Calculated properties

PBEsol+DMFT run on intermetallic Y₃PdLi₂ in P4/mmm finished: largest lasting moment of a d shell in the paramagnet = 0.017 μB, largest instantaneous moment of a d shell = 0.759 μB, mass enhancement of the quasiparticles = 1.002
PBEsol+DMFT run on TiAlO₃ (titanium aluminum oxide) in R3̄, +1% biaxial strain in the (0001) plane finished: largest lasting moment of a d shell in the paramagnet = 0.653 μB, largest instantaneous moment of a d shell = 1.357 μB, mass enhancement of the quasiparticles = 2.275